DFT results

Compound; Functional; Remark; log₁₀ of the rate in s⁻¹ of crossing the membrane's permeation barrier from the landing site (T = 25 °C); log₁₀ of the rate in s⁻¹ of crossing the membrane's permeation barrier from the landing site (T = 400 °C)
one Br atom on a free-standing graphene sheet with a double-vacancy defect; transition-state theory on HSE06-D3(BJ) on r2SCAN+rVV10 geometries; "not checked against measurements; bonds of the sheet break open; the atom probably desorbs more easily than it passes; rough, by a factor of ten or more; no tunnelling"; -17.8; -1.4